Computed values

According to r²SCAN, the complex of substitutional Si_Mo with off-centre F_Mo in Mo (Im-3m) (supercell of 108 sites, pair distance 3.34 Å, ideal sites 2.73 Å apart, 1 shared host neighbour, F with 5 neighbouring Mo) has a closest F-Mo contact of 2.19 Å and an off-centre shift of fluorine relative to its lattice site of 1.04 Å.
At the TASK level, interstitial O near the interface of SiO2 on GaN(1-100) (0.7 Å into the amorphous SiO2 from interface 1, bonded to 2 Ga + 1 Si at charge +2, bonded to 1 Ga + 1 Si at charge -2) (remark: one site in one model; includes a wider rearrangement of the stack; the defect moves or rebonds away from this site; the same calculation in HSE06 missed its lab check) shows an ε(+2/+1) − E_VBM, GaN of 0.69 eV and an ε(+1/0) − E_VBM, GaN of 0.72 eV.
According to HSE, Si replacing Hf adjacent to Y replacing Hf in monoclinic HfO₂ (charge 0, spin 1/2, about C1 symmetry, nucleus: Hf with 7 O at 2.02 to 2.32 Å, 2.12 Å from the atom with the most spin) (remark: a lower, rearranged state exists) has a Voronoi spin population of the atom of -0.002 electrons and a N_d↑ − N_d↓ in the atom's PAW sphere of -0.002 electrons.
At the ωB97M-V/C-PCM//B3LYP-D4 level, the attack of two HF on the Si-C bond of Si(OH)F₂-CH₂SiH₃ (cluster model for SiC or SiCO) in water (3 more waters included explicitly, 1 mol dm⁻³ etchant with its components already associated, proceeds associatively, not by the lowest path found) (remark: this method missed its lab check) shows a free energy of activation ΔG_act (25 °C, max. rise from reactants or any prior minimum) of 157.2 kJ mol⁻¹.
According to r2SCAN on r2SCAN+rVV10 geometries, the reaction Si-N + H2 → Si-H + H-N of one molecule with one Si-N bond in amorphous Hf2Si2O5N2 (mean over 3 typical bonds) (remark: barely checked against measurements; a learned potential made the glass; probably about 0.2 eV too low, to judge by coupled cluster on molecules; the search is unsure in glasses with a metal; many such bonds gave no path; at some sites the attacked bond doesn't fully break; at some sites a higher saddle may lie on the way) has an energy of the transition state with respect to the separated reactants (free molecule and glass) of 2.78 eV and a barrier to reaction from the molecule's energetically most favourable state beside the bond of 2.53 eV.
According to r²SCAN, an added Ag atom in a-Al₃O₃N (charge state q = +2, electron chemical potential at midgap, average over the cells' most stable sites) (remark: not checked against measurements; a learned potential made the glass; charge or spin leaves the guest in some cells) has an E_sol vs. bulk Ag of 3.33 eV and a dissolution energy with respect to a free Ag atom of 0.46 eV.
At the BEEF-vdW on rescaled rev-vdW-DF2 geometries level, inward migration of H at the N-terminated (10-11) surface of ε-TaN (H areal density 1.2 nm⁻², from the energetically preferred site in the top 2.15 Å to that 2.15–4.3 Å below the surface) (remark: not checked against measurements; the saddle leads to a state with a displaced host atom; not the effective barrier, as the route passes a lower minimum that would trap the atom) shows an E_TS − E_IS without zero-point energy of 1.14 eV.
According to r2SCAN+rVV10, a surface Al atom (bonded to 3 N, and to As of the adsorbate; 0.1 Å below the adsorbate-free surface's top heavy atom) beside intact adsorbed AsH3 on bare AlN(10-10) (coverage 1.08 per nm²) (remark: at best metastable, as a reacted form is lower) has a minimum Al–N bond length of 1.78 Å, a longest Al–N bond of 1.87 Å and an Al(surface)-As(adsorbate) bond distance of 2.61 Å.
According to PBEsol on r2SCAN geometries, an extra Ni atom in amorphous In2O3 (charge -1, Fermi level at mid-gap, mean over cells' lowest sites) (remark: not checked against measurements; a learned potential made the glass; charge or spin leaves the guest in some cells) has an E_sol vs. bulk Ni of 0.64 eV and a dissolution energy with respect to a free Ni atom of -4.82 eV.
At the r²SCAN level, B on N's site next to C on N's site in h-BN (P63/mmc) (at the measured lattice, charge +3, atom: C with 4 B at 1.54 to 1.59 Å, part of the defect) shows a ground-state Bader charge of C of -2.58 e.
According to HSE, Ga replacing Al adjacent to Y replacing Al in alpha-Al₂O₃ (lowest formation energy configuration for each q) (remark: its two charges lie on unlike sites or axes; not checked against measurements) has a donor level (0/+1) above E_v of 0.49 eV, a pressure coefficient of ε(+1/0) − E_V of -5 meV/GPa and a linear pressure coefficient of E_CBM − ε(+1/0) of 56 meV/GPa.
At the G0W0@ωB97X-D3(BJ)//ωB97X-D3(BJ) level, gaseous Ru(NMe2)2 (name: bis(dimethylamido)ruthenium) (remark: not checked against measurements) shows a BE of occupied level 7 (levels counted from the highest, degeneracies grouped) of 8.8 eV, a BE of occupied level 8 (levels counted from the highest, degeneracies grouped) of 9.5 eV, a BE of occupied level 9 (levels counted from the highest, degeneracies grouped) of 11.4 eV, a BE of occupied level 10 (levels counted from the highest, degeneracies grouped) of 11.9 eV, a BE of occupied level 11 (levels counted from the highest, degeneracies grouped) of 12.4 eV and a BE of occupied level 12 (levels counted from the highest, degeneracies grouped) of 12.9 eV.
At the PBEsol on HSE06 geometries level, interstitial H next to interstitial O in cubic Y2O3 (Ia-3) (charge 0, spin 1/2, about C1 symmetry, nucleus: Y with 7 O at 2.25 to 2.47 Å, 2.47 Å from the atom with the most spin) (remark: this charge is never the stable one) shows a Voronoi spin population of the atom of 0.005 electrons.
At the r2SCAN+rVV10 level, the reaction Zn-O + HCl → Zn-Cl + H-O of one molecule with one Zn-O bond in vitreous InGaZnO₄ (at a single 1.92 Å bond chosen for a low-lying transition state, where the attacked Zn has 4 O neighbours and the leaving O has 2 Ga and 1 Zn neighbours at 122° and 123° to that bond, in the product) (remark: a learned potential made the glass; other bonds change too; the molecule falls apart with no barrier; the attacked bond doesn't fully break) shows a distance between the attacked Zn and the leaving O of 2.24 Å, a r(Zn_attacked–Cl_molecule) of 2.27 Å, a distance between the Cl of the molecule and the transferred H of 2.88 Å and a r(leaving O···transferred H) of 1.06 Å.
According to harmonic transition-state theory on r2SCAN+rVV10//rev-vdW-DF2, the dissociation Si₃H₈* → SiH₃SiH₂SiH₂* + H* on the mixed Ru/Si-terminated RuSi(110) surface (CsCl structure) precovered with 2.1 tmm per nm² (0.97 nm² cell, tmm: trimethylenemethane) (remark: the same calculation in rev-vdW-DF2 missed its lab check on clean surfaces' barriers; the surface itself rearranges; an adsorbate has partly split) has a log10 of the reverse rate constant in s⁻¹ at 300 °C, per site at unit coverages of -0.2.
At the rev-vdW-DF2//r2SCAN+rVV10 level, NH₂ adsorbed on bare Si(111), with adatoms and rest atoms (2×2) (molecularly adsorbed at 0.65 per nm²) (remark: the same calculation in r2SCAN+rVV10 missed its lab check; the gap nearly closes, so it's sensitive to the cell and method) shows an energy of adsorption, negative when adsorption is favorable of -3.57 eV.
According to r2SCAN+rVV10 with HSE06 band edges, a Li interstitial in rhombohedral Sb₂Te₃ (R-3m) (remark: a lower state may be missing; this method missed its lab check) has a most positive thermodynamically stable charge state of 1 e and a minimum stable charge q_min of 0.00 e.
At the rev-vdW-DF2 level, N₂H₄* on Ir(211) with C5H5 preadsorbed at 1.6 nm⁻² (A = 1.82 nm²) (remark: this method missed its lab check on clean surfaces) shows an E_ad (negative = bound) of -1.63 eV.
According to r²SCAN, an O vacancy with 2 N in place of 2 O beside it near the interface of amorphous SiO2 on β-Ga2O3(-201) (1.0 Å deep, β-Ga₂O₃ side of interface 1) (remark: one site in one model; one charge is only metastable; the same calculation in HSE06 missed its lab check) has an E(-1/-2) − E_V(β-Ga₂O₃) of 3.18 eV.
At the RPBE-D3(0) on r2SCAN+rVV10 geometries level, one Br atom on isolated graphene with one C6 ring removed and the dangling bonds of its 6 rim carbons each saturated by one H (remark: r2SCAN+rVV10 missed the one such barrier measured; the atom probably desorbs more easily than it passes; partly strain, at r2SCAN+rVV10's lattice constant) shows an activation energy for crossing the sheet from the site where it lands of 2.25 eV.
According to r2SCAN+rVV10, a slab model of the orthorhombic Pca21 HfO₂ (100) surface (free-standing, 6 cation layers) (1 Mg_Hf (2nd cation layer) + 1 V_O per 1×2 cell, cell area 51 Å², clean slab, polar axis ∥ [001]) (remark: not checked against measurements; the k-mesh can miss a band edge) has a depth of the valence band maximum below the vacuum level of the face near the dopants of 7.89 eV, an ionisation potential of the surface furthest from the dopants of 7.67 eV, an electron affinity (EA) at the face closest to the dopants of 3.58 eV, an electron affinity (EA) at the face farther from the dopants of 3.36 eV and a theoretical energy band gap (counting any surface states) of 4.3 eV.
At the TASK level, O interstitial near the amorphous Al₂O₃/amorphous InGa₃Zn₂O₈ interface (a-InGa₃Zn₂O₈, 4.4 Å from interface 1, bonding 1 In + 2 O (charge +2) / 1 Ga + 1 In + 1 Zn (charge -2)) (remark: one site in one model; a metastable level in HSE06; the glass itself may hold the carrier; the defect moves or rebonds away from this site; its depth differs with its charge; the same calculation in HSE06 missed its lab check) shows an E_t − E_v (0/-1), a-InGa₃Zn₂O₈ of 0.72 eV and an E_t − E_v (-1/-2), a-InGa₃Zn₂O₈ of 0.41 eV.
According to harmonic transition-state theory on r2SCAN+rVV10//rev-vdW-DF2, SiH₃SiH₂SiH₂* → SiH₃SiH₂* + SiH₂* on the Ni/Si-terminated NiSi(010) surface (b < a < c) (remark: the same calculation in rev-vdW-DF2 missed its lab check on barriers; the barrier may be far too high, as the path may not begin at the reactant's lowest pose) has a log10 of the reverse rate constant in s⁻¹ at 300 °C, per site at unit coverages of -1.0.
At the r²SCAN level, a F interstitial in N₆Ta₅ (P6₃/mcm) (lowest-energy site, F coordinated by 6 N and 2 Ta, F from HF with H₂ as by-product) (remark: not checked against measurements; the real crystal is probably full of vacancies, unlike this ideal one) shows a dissolution energy neglecting zero-point vibrations of 2.50 eV and a solution energy E_sol including zero-point energy of 2.45 eV.